Simulation summary

We ran PET-OMat-S (machine-learned potential) on indium aluminum gallium nitride (In2Al2GaN5) (space group C2) (remark: without LO-TO splitting) and found that its highest Γ-point phonon frequency is 684 cm^-1. We ran r2SCAN meta-GGA on zirconium beryllium silicide (ZrBeSi) (space group P63/mmc) (under biaxial strain of -1.5% in the (10-10) plane) (remark: without LO-TO splitting) and found that its highest Γ-point phonon frequency is 694 cm^-1. When CuF2 (copper difluoride) (space group Pbca) is calculated with r²SCAN+D3(BJ), the magnetic moment is 0.00 μ_B/atom. When MnFePt (space group P3m1) is calculated with DFT (PBEsol) (remark: not the ground state), the ρ is 12.63 g/cm^3, the average nearest-neighbour interatomic distance is 2.572 Å, the a-axis lattice constant is 2.714 Å, the unit-cell parameter c is 6.307 Å and the ⟨dNN⟩ (Pt site, 12-fold coordination) is 2.690 Å. When a two-dimensional (2D) nanosheet of Sb2O2ClBr (uniaxially strained in-plane by +2.4%, normal to a shortest lattice vector) is calculated with DFT-LDA, the valence band maximum below the vacuum level is 7.18 eV. When indium aluminum oxide (InAl3O6) (space group R3) (under biaxial strain of +1.5% in the (10-10) plane) is calculated with DFT-LDA, the calculated electronic band gap is 3.42 eV. When trigonal tellurium (under biaxial strain of +2% in the (0001) plane) is calculated with PBE+D4, the total energy per atom referenced to zero strain is 3.097 meV/atom and the ⟨σ∥⟩ (tension positive) is 0.741 GPa. When a two-dimensional (2D) nanosheet of Al2BN3 (biaxially strained in plane by +1%) is calculated with HSE06@PBE, the valence band maximum below the vacuum level is 6.19 eV. When gamma-HMnO2 (space group P21/c) (pressure: 4 GPa) is calculated with DFT (PBEsol), the harmonic average of the effective mass of holes over crystal directions is 1.338 m_e and the max. atomic spin moment ms is 3.412 μ_B. We ran DFT (PBEsol) on HfTiW2Mo2 intermetallic (space group Imm2) and found that its mean density of states in a window of roughly ±0.2 eV centred on EF is 0.489 states/eV per atom. When Mo2SSe3 (space group P-6m2) is calculated with DFT-LDA (remark: doubtful: it includes the strain energy of another functional's geometry), the formation energy is -0.78 eV per atom. We ran DFT (PBE) on NbSiC2 (space group P63mc) and found that its mean density of states in a window of roughly ±0.4 eV centred on EF is 0.373 states/eV per atom. We ran DFT (PBEsol) on a two-dimensional (2D) nanosheet of MgI2 (magnesium diiodide) and found that its calculated min. direct gap is 4.064 eV. We ran r2SCAN meta-GGA on sodium silver chromium oxide (NaAgCr3O7) (space group Fmmm) and found that its magnetic moment is 0.50 μ_B/atom. We ran DFT (PBE) on barium lead tin oxide (BaPbSn2O6) (space group P4/mmm) and found that its polycrystalline shear modulus in the Voigt-Reuss-Hill approximation is 82.67 GPa, its Young's modulus (Voigt–Reuss–Hill average) is 207.0 GPa, its elastic tensor component C11 is 249.7 GPa, its elastic tensor component C12 is 85.38 GPa and its elastic tensor component C13 is 81.98 GPa. We ran DFT (PBEsol) on In2Ga2As3Sb (space group Pm) (under biaxial strain of +2% in the (001) plane) and found that its a-axis lattice constant is 6.076 Å, its lattice parameter b is 4.302 Å, its unit-cell parameter c is 8.421 Å, its ρ is 5.399 g/cm^3, its average nearest-neighbour interatomic distance is 2.542 Å and its minimum distance from In to its nearest neighbors is 2.645 Å. When HfZrTi2O8 (space group Pm) (-0.75% uniaxial strain along [010]) is calculated with DFT (PBEsol) (remark: doubtful), the electron effective mass is 1.85 m_e. When Ti4Rh5Ni intermetallic (space group P4/mmm) (at the lattice parameters of Ti4Co5Ni) is calculated with DFT (PBEsol), the mean density of states in a window of roughly ±0.2 eV centred on EF is 0.847 states/eV per atom. When tin germanide (SnGe) (space group P3m1) (uniaxially strained by -1.2% along [0001]) is calculated with DFT (PBEsol), the mean density of states in a window of roughly ±0.2 eV centred on EF is 0.111 states/eV per atom and the tension-positive uniaxial stress is -1.111 GPa. We ran DFT (PBEsol) on BaSi2 (barium silicide) (space group P6/mmm) (uniaxially strained by -0.5% along [1-100]) and found that its average transverse strain is 0.237 %. When Cu2H2OS (space group Pm) is calculated with DFT (PBE), the ρ is 4.207 g/cm^3, the average nearest-neighbour interatomic distance is 1.489 Å, the a-axis lattice constant is 4.276 Å, the lattice parameter b is 3.757 Å and the mean distance between the Cu site and its first-shell neighbors is 2.139 Å. When TiTaWSi6 (space group P2) (+3% uniaxial strain along [001], other dimensions held) is calculated with PET-OMat-S (machine-learned potential), the total energy per atom referenced to zero strain is 13.06 meV/atom and the tension-positive uniaxial stress is 9.441 GPa. When WMo2 intermetallic (space group Fmmm) (under biaxial strain of +2% in the (100) plane) is calculated with DFT (PBE), the mean density of states in a window of roughly ±0.2 eV centred on EF is 0.573 states/eV per atom, the average Fermi velocity is 7.209 10⁵ m/s, the total energy per atom referenced to zero strain is 20.11 meV/atom and the ⟨σ∥⟩ (tension positive) is 10.08 GPa. When wurtzite magnesium telluride (under biaxial strain of -3% in the (10-10) plane) is calculated with PET-MAD-S 1.6 (machine-learned potential), the total energy per atom referenced to zero strain is 9.938 meV/atom and the ⟨σ∥⟩ (tension positive) is -1.573 GPa.